At the r²SCAN+U level, vanadium dioxide (Pmn21) shows a decomposition energy ΔEd (compound minus competing phases) of 8 meV atom⁻¹.
According to r2SCAN, Er2MnAl3 (R-3m) has a cell volume per atom of 19.5 Å3/atom.
At the r2SCAN level, ScAu2In (Fm-3m) shows a magnetic moment per atom of 0.00 μB/atom.
According to r²SCAN+rVV10, Ag2CuSbO4 (P21/c) has a cell volume per atom of 12.4 Å3/atom.
At the r2SCAN level, MnCoAl2 (R-3m) shows a G of 71 GPa and a tensile modulus of 176 GPa.
According to r2SCAN, Ca2CuIn (Pnma) has a formation energy of -0.33 eV/atom.
At the r²SCAN+U level, güggenite (Cu2MgO3) shows a spin-spiral stabilization energy relative to the most stable collinear configuration of 0.0 meV per magnetic atom, a portion of the energy cost of twisting the magnetic order offset by frustrated couplings of 0.00 %, a canting angle from collinear alignment of the spin spiral's closest spins that rotate relative to each other of 0.00 ° and a spin-spiral rotation angle per unit length of 0 ° per nm.
At the r2SCAN level, CaZn2CoTe4 (R-3m) shows a calculated E_gap of 0.00 eV.